Calculations on interstitial N in V (Im-3m) (most stable site, N next to 6 V) with r²SCAN (remark: run without spin, though r2SCAN would give the crystal moments) yield a closest N-V contact of 1.90 angstrom and a shortest distance from N to any V site of the undistorted host lattice of 1.49 angstrom.